formula, space group, system, functional, remark, result
HfO2, Pca21, "N on O's site, on the O site with 3 Hf neighbours at a mean 2.10 Å, net spin 1 μB at charge +2 and 0 μB at charge +1, in a metastable form at charge +2", HSE06 + one-dimensional multiphonon theory, "from an extrapolated curve; other routes probably dominate; such values missed their lab check badly, and real capture can be far faster", "hole trapping cross-section at 300 K, direct multiphonon mechanism, trap charge +1 before capture 1.6e-18 cm²; hole trapping cross-section at 150 K, direct multiphonon mechanism, trap charge +1 before capture 4.2e-19 cm²; hole trapping cross-section at 450 K, direct multiphonon mechanism, trap charge +1 before capture 2.6e-18 cm²; direct multiphonon rate coefficient for hole capture at T = 300 K into the defect with initial charge q = +1 9.8e-12 cm³/s; E_a(σ_p) near 300 K, q = +1 before capture 0.04 eV"
bixbyite In2O3, Ia-3, "zinc dopant on an indium site (Zn_In), on the In site with 6 O neighbours at a mean 2.19 Å, net spin 1 μB at charge 0 and 0 μB at charge -1, in a metastable form at charge 0", HSE06 + one-dimensional multiphonon theory, "the same atoms are lower as another defect; the host also self-traps holes; from an extrapolated curve; near or past the s-wave limit, so it only shows fast capture; such values missed their lab check badly, and real capture can be far faster", "hole trapping cross-section at 300 K, direct multiphonon mechanism, trap charge -1 before capture 4.7e-12 cm²; hole trapping cross-section at 150 K, direct multiphonon mechanism, trap charge -1 before capture 8.2e-12 cm²; hole trapping cross-section at 450 K, direct multiphonon mechanism, trap charge -1 before capture 3.6e-12 cm²; direct multiphonon rate coefficient for hole capture at T = 300 K into the defect with initial charge q = -1 2.5e-05 cm³/s; E_a(σ_p) near 300 K, q = -1 before capture -0.02 eV"
HfZrO4, Pc, "Mg on Hf's site next to a vacancy of O, on the O site with 2 Hf + 1 Zr neighbours at a mean 2.11 Å, net spin 1 μB at charge +1 and 0 μB at charge 0", DD-r2SCAN + one-dimensional multiphonon theory with HSE06 coupling, "one charge is never the lowest (negative U); the host also self-traps holes; from an extrapolated curve; near or past the s-wave limit, so it only shows fast capture; such values missed their lab check badly, and real capture can be far faster", "hole trapping cross-section at 300 K, direct multiphonon mechanism, trap charge 0 before capture 2.1e-14 cm²"
beta-Si3N4, P6_3/m, "boron–carbon complex (B_Si–C_N), on the N site with 3 Si neighbours at a mean 1.73 Å, net spin 0 μB at charge +2 and 1 μB at charge +1", DD-r2SCAN + one-dimensional multiphonon theory with HSE06 coupling, "depends on where the coupling is taken; such values missed their lab check badly, and real capture can be far faster", "hole trapping cross-section at 300 K, direct multiphonon mechanism, trap charge +1 before capture 3.7e-21 cm²"
4H-SiC, P63mc, "C on Si's site next to F on C's site, on the hexagonal site of Si and the quasi-cubic site of C, net spin 1 μB at charge 0 and 0 μB at charge -1", HISS + one-dimensional multiphonon theory with HSE06 coupling, "such values missed their lab check badly, and real capture can be far faster", "direct multiphonon electron capture cross-section at 300 K, charge state 0 1.7e-14 cm²"
GaAs, -, "nitrogen–vacancy complex (N_As–V_As), net spin 0 μB at charge +1 and 1 μB at charge 0", DD-r2SCAN + one-dimensional multiphonon theory with HSE06 coupling, "one charge is never the lowest (negative U); from an extrapolated curve; such values missed their lab check badly, and real capture can be far faster", "direct multiphonon electron capture cross-section at 300 K, charge state +1 3.7e-13 cm²"
alpha-Al2O3, -, "gallium–vacancy complex (Ga_Al–V_O), net spin 1 μB at charge +1 and 0 μB at charge 0", HSE06 + one-dimensional multiphonon theory, "one charge is never the lowest (negative U); such values missed their lab check badly, and real capture can be far faster", "hole trapping cross-section at 300 K, direct multiphonon mechanism, trap charge 0 before capture 1.3e-19 cm²; hole trapping cross-section at 150 K, direct multiphonon mechanism, trap charge 0 before capture 5e-20 cm²; hole trapping cross-section at 450 K, direct multiphonon mechanism, trap charge 0 before capture 3.5e-19 cm²; direct multiphonon rate coefficient for hole capture at T = 300 K into the defect with initial charge q = 0 1e-12 cm³/s; E_a(σ_p) near 300 K, q = 0 before capture 0.05 eV"
Si, -, "aluminum–boron complex (Al_Si–B_Si), net spin 1 μB at charge -1 and 0 μB at charge -2", HSE06 + one-dimensional multiphonon theory, "the pair isn't bound at some charges; from an extrapolated curve; other routes probably dominate; such values missed their lab check badly, and real capture can be far faster", "hole trapping cross-section at 300 K, direct multiphonon mechanism, trap charge -2 before capture 5.9e-15 cm²; hole trapping cross-section at 150 K, direct multiphonon mechanism, trap charge -2 before capture 4.6e-15 cm²; hole trapping cross-section at 450 K, direct multiphonon mechanism, trap charge -2 before capture 9.5e-15 cm²; direct multiphonon rate coefficient for hole capture at T = 300 K into the defect with initial charge q = -2 9.1e-08 cm³/s; E_a(σ_p) near 300 K, q = -2 before capture 0.02 eV"
wurtzite GaN, P63mc, "As on N's site next to F on N's site, net spin 0 μB at charge +2 and 1 μB at charge +1, in a metastable form at charge +2", HSE06 + one-dimensional multiphonon theory, "one charge is never the lowest (negative U); such values missed their lab check badly, and real capture can be far faster", "hole trapping cross-section at 300 K, direct multiphonon mechanism, trap charge +1 before capture 8e-21 cm²; hole trapping cross-section at 150 K, direct multiphonon mechanism, trap charge +1 before capture 1.9e-22 cm²; hole trapping cross-section at 450 K, direct multiphonon mechanism, trap charge +1 before capture 8.4e-20 cm²; direct multiphonon rate coefficient for hole capture at T = 300 K into the defect with initial charge q = +1 8e-14 cm³/s; E_a(σ_p) near 300 K, q = +1 before capture 0.15 eV"
β-Ga2O3, C2/m, "N on O's site next to a vacancy of O, on the O site with 4 Ga neighbours at a mean 2.01 Å and the O site with 3 Ga neighbours at a mean 1.87 Å, net spin 1 μB at charge 0 and 0 μB at charge -1, in a metastable form at charge 0", HISS + one-dimensional multiphonon theory with HSE06 coupling, "one charge is never the lowest (negative U); such values missed their lab check badly, and real capture can be far faster", "direct multiphonon electron capture cross-section at 300 K, charge state 0 5.8e-15 cm²"
AlN, -, "magnesium–hydrogen complex (Mg_Al–H_i), net spin 0 μB at charge 0 and 1 μB at charge -1, in a metastable form at charge -1", HISS + one-dimensional multiphonon theory with HSE06 coupling, "one charge is never the lowest (negative U); one vibration describes it poorly; other routes probably dominate; such values missed their lab check badly, and real capture can be far faster", "hole trapping cross-section at 300 K, direct multiphonon mechanism, trap charge -1 before capture 4.5e-18 cm²"
GaP, -, "palladium dopant on a gallium site (Pd_Ga), net spin 2 μB at charge +1 and 3 μB at charge 0", HISS + one-dimensional multiphonon theory with HSE06 coupling, "the spin is unsure; from an extrapolated curve; such values missed their lab check badly, and real capture can be far faster", "hole trapping cross-section at 300 K, direct multiphonon mechanism, trap charge 0 before capture 3.6e-14 cm²"